First-principles data

compound; theory; shortest distance across [Å]; interface dipole [eV]
Rh(111)/HfS2(0001) interface; r2SCAN+rVV10; 2.23; -0.13
P63/mmc Pt2B(0001) on R-3c LaAlO3(11-20); r2SCAN+rVV10; 2.07; 1.29
Cr2AlC(10-10)/AlSb(110) interface; r2SCAN+rVV10; 2.19; 0.00
TaO2(110)/Cs2Se3(110) interface; r2SCAN+rVV10; 2.56; 1.12
TiSi(110)/InP(110) interface; r2SCAN+rVV10; 2.25; -0.37
P63/mmc Ta2AlC(0001) on Cmcm SnSe(111); r2SCAN+rVV10; 2.56; 0.62
Zr(10-10)/YCrO3(110) interface; r2SCAN+rVV10; 2.08; 0.31
P63/mmc Ta2GaC(0001) on Fm-3m MgS(100); r2SCAN+rVV10; 2.61; 2.38
Fm-3m CoSi2(110) on Pnma Sr2Si(100); r2SCAN+rVV10; 3.14; 2.83
I4/mmm Mn2Au(001) on P63/mmc WSe2(0001); r2SCAN+rVV10; 2.67; 0.41
Mo(110)/Ca2Al2O5(010) interface; r2SCAN+rVV10; 2.02; 1.17
Mo2B(101)/Te(10-10) interface; r2SCAN+rVV10; 2.26; -0.35
Pm-3m YbPd(110) on P-43m Cu3TaSe4(110); r2SCAN+rVV10; 2.57; -0.32
ZrPtGe(100)/t-HfO2(001) interface; r2SCAN+rVV10; 2.12; -0.38
Pm-3m YZn(110) on I41/amd ScVO4(110); r2SCAN+rVV10; 2.10; -1.31
Sr2Ge(001)/SiO2(101) (P4_12_12) interface; r2SCAN+rVV10; 2.40; -3.06